Simulation summary

orthorhombic Y$_2$In$_3$Al$_3$ (Pmmm) was studied in r2SCAN, where its volume-normalised absorption cross-section of a small spherical particle in water over 400–700 nm equals 10 μm²/μm³ and its volume-normalised absorption cross-section of a small spherical particle in water over 700–1350 nm equals 4.1 μm²/μm³.
Within r2SCAN, tetragonal SrHf$_2$Pt$_2$ (I4/mmm) is found to have a volume-normalised absorption cross-section of a small spherical particle in water over 400–700 nm of 20 μm²/μm³ and a volume-normalised absorption cross-section of a small spherical particle in water over 700–1350 nm of 7.9 μm²/μm³.
tetragonal La$_4$Cu$_3$Sb$_8$ (P$\bar{4}$m2) was studied in r2SCAN+rVV10, where its volume-normalised absorption cross-section of a small spherical particle in water over 400–700 nm equals 14 μm²/μm³ and its volume-normalised absorption cross-section of a small spherical particle in water over 700–1350 nm equals 7.8 μm²/μm³.
orthorhombic CaCuSi$_2$ (Cmcm) was studied in r2SCAN, where its volume-normalised absorption cross-section of a small spherical particle in water over 400–700 nm equals 15 μm²/μm³ and its volume-normalised absorption cross-section of a small spherical particle in water over 700–1350 nm equals 8.0 μm²/μm³.
orthorhombic SrCu (Pnma) was studied in r2SCAN, where its volume-normalised absorption cross-section of a small spherical particle in water over 400–700 nm equals 38 μm²/μm³ and its volume-normalised absorption cross-section of a small spherical particle in water over 700–1350 nm equals 6.1 μm²/μm³.
monoclinic CuNb$_2$Te$_4$ (C2/m) was studied in r2SCAN, where its volume-normalised absorption cross-section of a small spherical particle in water over 400–700 nm equals 11 μm²/μm³ and its volume-normalised absorption cross-section of a small spherical particle in water over 700–1350 nm equals 6.2 μm²/μm³.
trigonal SrMgCu$_2$Ga$_2$ (P$\bar{3}$m1) was studied in r2SCAN, where its volume-normalised absorption cross-section of a small spherical particle in water over 400–700 nm equals 19 μm²/μm³ and its volume-normalised absorption cross-section of a small spherical particle in water over 700–1350 nm equals 3.3 μm²/μm³.
Within r2SCAN, CoRuGa2 (P4/mmm) is found to have a volume-normalised absorption cross-section of a small spherical particle in water over 400–700 nm of 18 μm²/μm³ and a volume-normalised absorption cross-section of a small spherical particle in water over 700–1350 nm of 6.8 μm²/μm³.
Within r2SCAN, tetragonal Ti$_2$CuSn (P4/mmm) is found to have a volume-normalised absorption cross-section of a small spherical particle in water over 400–700 nm of 16 μm²/μm³ and a volume-normalised absorption cross-section of a small spherical particle in water over 700–1350 nm of 5.3 μm²/μm³.
hexagonal Y$_3$Pt$_2$Sn$_3$ (P$\bar{6}$2m) was studied in r2SCAN, where its volume-normalised absorption cross-section of a small spherical particle in water over 400–700 nm equals 17 μm²/μm³ and its volume-normalised absorption cross-section of a small spherical particle in water over 700–1350 nm equals 4.9 μm²/μm³.
Within r2SCAN, tetragonal Pd2RhCr (No. 123) is found to have a volume-normalised absorption cross-section of a small spherical particle in water over 400–700 nm of 16 μm²/μm³ and a volume-normalised absorption cross-section of a small spherical particle in water over 700–1350 nm of 2.6 μm²/μm³.
Within r2SCAN, orthorhombic BaPd$_2$GaAl$_2$ (Cmcm) is found to have a volume-normalised absorption cross-section of a small spherical particle in water over 400–700 nm of 19 μm²/μm³ and a volume-normalised absorption cross-section of a small spherical particle in water over 700–1350 nm of 6.4 μm²/μm³.